DFT results

Task: estimate the PBEsol result for LuAg2In (I4/mmm).
Answer: ρ_calc 10.66 g/cm3, avg. NN distance r_NN 2.946 Å and average Lu-site bond length (8 nearest neighbors) 2.946 Å

Q: What does HSE06+D3 give for B4Se4Cl3F (Amm2)?
A: The ρ_calc is 2.632 g/cm3, the avg. NN distance r_NN is 1.730 Å, the lattice constant a is 7.407 Å, the lattice constant b is 6.372 Å, the length of lattice vector c is 12.95 Å and the mean nearest-neighbour distance of F is 1.314 Å.

Task: estimate the r2SCAN result for CuAsN2 (I-42d).
Answer: ρ_calc 6.201 g/cm3, avg. NN distance r_NN 1.883 Å, lattice constant a 4.604 Å, length of lattice vector c 8.413 Å and average As-site bond length (4 nearest neighbors) 1.820 Å

Task: estimate the r²SCAN+rVV10 result for ordered TiS₀.₅SeTe₀.₅ (P3m1, #156).
Answer: ρ_calc 5.039 g/cm3, avg. NN distance r_NN 2.540 Å, lattice constant a 3.558 Å, length of lattice vector c 12.43 Å and average Ti-site bond length (6 nearest neighbors) 2.574 Å

Task: estimate the HSE06+D3 result for YOBr (yttrium oxybromide) (R3̄m, #166).
Answer: ρ_calc 4.850 g/cm3, avg. NN distance r_NN 2.478 Å, lattice constant a 3.812 Å, length of lattice vector c 30.16 Å and average Br-site bond length (3 nearest neighbors) 2.918 Å

Q: What does r2SCAN give for Hg3Zn4Se7 (I-4m2)?
A: The ρ_calc is 6.600 g/cm3, the avg. NN distance r_NN is 2.509 Å, the lattice constant a is 4.135 Å, the length of lattice vector c is 41.66 Å and the average Se-site bond length (4 nearest neighbors) is 2.551 Å.

Task: estimate the r2SCAN result for ordered Al₂Te₀.₅S₂.₅ (P1, #1).
Answer: ρ_calc 2.812 g/cm3, avg. NN distance r_NN 2.285 Å, lattice constant a 6.406 Å, lattice constant b 6.620 Å, length of lattice vector c 6.644 Å and mean Te–neighbor distance (2 nearest neighbors) 2.512 Å

Q: What does r2SCAN give for Ge₄Sc₃Y (Cm, #8)?
A: The ρ_calc is 5.327 g/cm3, the avg. NN distance r_NN is 2.715 Å, the lattice constant a is 8.186 Å, the lattice constant b is 7.634 Å, the length of lattice vector c is 5.524 Å and the lattice parameter β (conventional cell) is 111.8 degrees.